Simulation summary

When the aqueous cleavage of the Si-N bond of SiF2-NH in the ring SiF2NH(SiH2NH)3 (a cluster model of silicon nitride) by water (3 further explicit waters, in pure water, associative path) is calculated with ωB97M-V/SMD//B3LYP-D4 (remark: this method missed its lab check; the change with temperature is unreliable; ωB97M-V's Si-N barriers are far below those from measured etch rates), the ΔG‡(80 °C, largest rise from reactants or any earlier minimum) is 48.0 kJ mol⁻¹, the log₁₀(k<sub>TST</sub>/s⁻¹) per bond (pure H₂O, 80 °C) is 5.8, the ΔG‡(160 °C, largest rise from reactants or any earlier minimum) is 62.9 kJ mol⁻¹ and the log₁₀(k<sub>TST</sub>/s⁻¹) per bond (pure H₂O, 160 °C) is 5.4. We ran ωB97M-V/SMD//B3LYP-D4 on the breaking of the Ti-O bond in a cluster model of TiO<sub>2</sub>, TiF<sub>3</sub>-OTi(OH)<sub>3</sub>, on reaction with HF<sub>2</sub>⁻ in the aqueous phase (3 added explicit waters, c(etchant) = 1 mol/L, via initial addition of the new group to the metal) (remark: this method missed its lab check; the change with temperature is unreliable; the metal has fewer neighbors than in many solids, so may react far more easily than its film; the metal may hold too few waters; ωB97M-V's barriers on metals are below measured ones; forms with a further bridge, which can be much lower, were left out) and found that its ΔG‡(80 °C, largest rise from reactants or any earlier minimum) is 71.0 kJ mol⁻¹ and its log10 of the per-bond transition state theory rate in s⁻¹ at 80 °C in 1 M etchant is 2.4. When the aqueous-phase hydrolysis of the Hf-O linkage by H<sub>3</sub>O⁺ in the Hf(OH)<sub>3</sub>-OHf(OH)<sub>3</sub> cluster representing HfO<sub>2</sub> (explicit solvation by 2 extra waters, 1 molar etchant, hydrolytic mechanism) is calculated with ωB97M-V/SMD//B3LYP-D4 (remark: this method missed its lab check; the change with temperature is unreliable; the metal has fewer neighbors than in many solids, so may react far more easily than its film; the metal may hold too few waters; ωB97M-V's barriers on metals are below measured ones; forms with a further bridge, which can be much lower, were left out), the ΔG‡(80 °C, largest rise from reactants or any earlier minimum) is 54.9 kJ mol⁻¹, the log10 of the per-bond transition state theory rate in s⁻¹ at 80 °C in 1 M etchant is 4.8, the ΔG‡(160 °C, largest rise from reactants or any earlier minimum) is 55.1 kJ mol⁻¹ and the log10 of the per-bond transition state theory rate in s⁻¹ at 160 °C in 1 M etchant is 6.3. When the GeH<sub>2</sub>(GeH<sub>3</sub>)-GeH<sub>3</sub> + Br<sub>2</sub> reaction in water (Ge–Ge bond oxidation, Ge cluster model) (oxidation by a one-step mechanism, 1 mol dm⁻³ etchant, 3 explicit water molecules added) is calculated with ωB97M-V/SMD//B3LYP-D4 (remark: this method missed its lab check; the change with temperature is unreliable; ωB97M-V's barriers for Ge and SiGe are far above those from measured etch rates), the ΔG‡(80 °C, largest rise from reactants or any earlier minimum) is 113.5 kJ mol⁻¹ and the log10 of the per-bond transition state theory rate in s⁻¹ at 80 °C in 1 M etchant is -3.9.